DFT results

DFT (PBEsol) run on Li4IrO4 in I4/m (remark: not the ground state; without LO-TO splitting) finished: highest Γ-point phonon frequency = 714 cm^-1
SevenNet-0 (machine-learned potential) run on CaRhAs in P213 (remark: without LO-TO splitting) finished: highest Γ-point phonon frequency = 256 cm^-1
MACE-MPA-0 (machine-learned potential) run on O₄PRb₂Tl in Imm2, No. 44 (remark: without LO-TO splitting) finished: highest Γ-point phonon frequency = 948 cm^-1
MACE-MPA-0 (machine-learned potential) run on Cd₂InO₆Sb in R3, No. 146 (remark: without LO-TO splitting) finished: highest Γ-point phonon frequency = 661 cm^-1
PET-OMat-S (machine-learned potential) run on NiGe2P3 in Cm (remark: without LO-TO splitting) finished: highest Γ-point phonon frequency = 388 cm^-1
PET-OMAD-S (machine-learned potential) run on InAl5As4P2 in P3m1 (remark: without LO-TO splitting) finished: highest Γ-point phonon frequency = 432 cm^-1
MACE-MPA-0 (machine-learned potential) run on Al₂O₅Sr₂ in Immm, No. 71 (remark: without LO-TO splitting) finished: highest Γ-point phonon frequency = 1012 cm^-1
BEEF-vdW run on TiNi2Ga in P4/mmm, on the lattice of TiNi2Al (remark: without LO-TO splitting) finished: highest Γ-point phonon frequency = 271 cm^-1